Simulation summary

Q: What does r²SCAN+rVV10 give for the reaction In-O + HBr → In-Br + H-O of one molecule with one In-O bond in InGaZnO4 with an amorphous structure (at a representative 2.2 Å In–O bond, with the attacked In coordinated by 5 O, and the leaving O by 2 Zn and 2 In at 103°, 104° and 105° to that bond) (remark: a learned potential made the glass; the molecule falls apart with no barrier)?
A: The computed E_g(Γ) of the product cell is 1.29 eV.